Calculated properties

According to PBE+D3(BJ), WMo3S8 (tungsten molybdenum sulfide) in Imm2 ((010) biaxial strain, ε = -1.5%) has an a of 3.103 angstrom, a lattice constant b of 24.29 angstrom, a c of 5.374 angstrom, a density ρ of 5.971 g/cc, a mean nearest-neighbour (NN) spacing of 2.391 angstrom and a shortest W nearest-neighbour distance of 2.391 angstrom.
According to r2SCAN, Cs4BiNbI12 (cesium bismuth niobium iodide) in R-3m (remark: doubtful) has an average electron effective mass of 1.97 m₀.
According to MACE-MPA-0 (machine-learned potential), K3Mo2OBr10 in I4/mmm has a V/N of 33 Å³ per atom.
According to PBEsol, Ga4InN5 (gallium indium nitride) in R-3m ((0001) biaxial strain, ε = +0.5%) has an εzz (z normal to the (0001) plane) of -0.193 %.